Computed values

According to ωB97M-V/SMD//B3LYP-D4, the aqueous cleavage of the Ge-O bond of GeCl2(OH)-OGeH3 (a cluster model of GeO2) by HF with H3O⁺ (3 further explicit waters, etchant at 1 mol/L, its parts already together, associative path) (remark: this method missed its lab check; no saddle was found, so a constrained structure stands in for it) has an electronic energy of the third transition state relative to the separated reactants (Ge-O breaks) of -38.1 kJ/mol. According to ωB97M-V/SMD//B3LYP-D4, W–O bond cleavage in WO<sub>2</sub>(OH)-OWO<sub>2</sub>OH (a cluster model of WO<sub>3</sub>) by HCl in aqueous solution (1 M pre-complexed etchant, +3 explicit H2O, new metal-ligand bond forms first) (remark: this method missed its lab check; no saddle was found, so a constrained structure stands in for it; includes the metal's uptake of water; the metal may hold too few waters; forms with a further bridge, which can be much lower, were left out) has an electronic energy of the third transition state relative to the separated reactants (W-O breaks) of -64.7 kJ/mol.